Simulation summary

Crystal  System  Functional  Remark  Result
bare (0001)-oriented Ru  band of the W-C stretch of C bonded to O and W (mixed with the skeletal bend at C bonded to O and Ru; 2 modes per cell) at the reacting site after the step W(CO)5* → W(CO)4* + CO* (earlier: W(CO)6 dissociates at its bond to CO), 1.0 nm² per periodic cell  DFT-PBEsol  the product may have lower forms  ⟨d⟩ of the stretching bonds 2.017 Å
dimerized Si(100) slab (2×1 reconstruction, one terminal H per dimer atom)  band of the Hf-N stretch of N bonded to two C and Hf (mixed with the rock of CH3 bonded to C; 3 modes per cell) at the reacting site after the step Si-H* + Hf(NEtMe)4 → Si-Hf(NEtMe)3* + HNEtMe, 1.2 nm² per periodic cell  rev-vdW-DF2  the product may have lower forms  ⟨d⟩ of the stretching bonds 2.017 Å
hydroxylated m-HfO2(-111) with 2.3 terminal and 2.3 bridging OH groups per nm²  band of the Hf-O stretch of OH bonded to Hf (mixed with the torsion of OH bonded to Hf; one mode per cell) at the reacting site before the step O-H* + AlMe3 → O-AlMe2* + CH4, 1.3 nm² per periodic cell  r²SCAN+rVV10  -  ⟨d⟩ of the stretching bonds 2.037 Å; longitudinal interatomic force constant (Cartesian IFC) of the bond 12.6 eV/Å²; share of the assigned vibration in the band 75 %
α-cristobalite SiO2(101) with a single-silanol density of 4.9 nm⁻²  band of the O-H stretch of OH bonded to Hf and Si (one mode per cell) at the reacting site before the step O-HfCl(OH)2* + H2O → O-Hf(OH)3* + HCl (earlier: HfCl4 binds at O-H and loses Cl as HCl, then H2O replaces the grafted group's Cl with OH, releasing HCl (twice)), 1.6 nm² per periodic cell  rev-vdW-DF2  -  ⟨d⟩ of the stretching bonds 0.980 Å
bare Mo(110)  band of the W-F stretch of F bonded to W (one mode per cell) at the reacting site after the step WF6 → WF5* + F*, 1.1 nm² cell  rev-vdW-DF2  the product may have lower forms  ⟨d⟩ of the stretching bonds 1.924 Å
hydroxylated hexagonal La2O3(0001), with 10.0 OH per nm²  band of the Hf-O stretch of O bonded to Hf and three La (mixed with the La-O stretch of O bonded to Hf and three La; one mode per cell) at the reacting site after the step O-H* + HfCl4 → O-HfCl3* + HCl, 1.2 nm² cell  DFT-PBEsol  one of several forms of this termination; the product may have lower forms  ⟨d⟩ of the stretching bonds 1.958 Å
bare (10-10) surface of AlN  band of the C-H stretch of CH3 bonded to N (the 3rd highest in wavenumber of 6 such; one mode per cell) at the reacting site after the step Hf(NMe2)4 → Hf(NMe2)3* + NMe2*, 0.9 nm² per periodic cell  r²SCAN+rVV10  the product may have lower forms  ⟨d⟩ of the stretching bonds 1.092 Å; longitudinal interatomic force constant (Cartesian IFC) of the bond 29.7 eV/Å²
(10-10)-oriented β-Si3N4 with 4.5 NH2 and 4.5 NH surface species per nm²  band of the N-H stretch of NH bonded to two Si (2 modes per cell) at the reacting site before the step N-H* + Hf(NMe2)4 → N-Hf(NMe2)3* + HNMe2, 1.3 nm² per periodic cell  DFT-PBEsol  -  ⟨d⟩ of the stretching bonds 1.027 Å
bare (111)-oriented Ir  band of the Ir-C stretch of CH2 bonded to C and Ir (2 modes per cell) at the reacting site after the step ZnEt* → Zn* + Et* (earlier: ZnEt2 dissociates at its bond to Et), 1.0 nm² per periodic cell  DFT-PBEsol  the product may have lower forms  ⟨d⟩ of the stretching bonds 2.118 Å
a-InGaZnO4 (6.9 OH/nm²)  band of the O-H stretch of weakly hydrogen-bonded OH bonded to Ga and In (one mode per cell) at the reacting site after the step O-H* + Si(OEt)4 → O-Si(OEt)3* + EtOH, 1.2 nm² per periodic cell  r²SCAN+rVV10  one small patch, and a learned potential made the glass; the product may have lower forms  ⟨d⟩ of the stretching bonds 0.967 Å; longitudinal interatomic force constant (Cartesian IFC) of the bond 47.8 eV/Å²; H-bond contact distance between H and C 2.53 Å
Si0.5Ge0.5(100), with OH on each dimer's Si and H on its Ge, on alternate sides of the row  band of the O-H stretch of OH bonded to Si (2 modes per cell) at the reacting site before the step O-H* + Hf(NMe2)4 → O-Hf(NMe2)3* + HNMe2, 1.2 nm² cell  r²SCAN+rVV10  one random arrangement of the alloy  ⟨d⟩ of the stretching bonds 0.962 Å; longitudinal interatomic force constant (Cartesian IFC) of the bond 49.6 eV/Å²
diamond C(111):H surface (one H per top-layer C)  band of the C-H stretch of CH bonded to three C (5 modes per cell) at the reacting site before the step C-H* + Hf(NMe2)4 → C-Hf(NMe2)3* + HNMe2, 0.9 nm² per periodic cell  DFT-PBEsol  -  ⟨d⟩ of the stretching bonds 1.116 Å